[r²SCAN+U] Mn3NiZnO8 (space group R-3m): B_0 = 121 GPa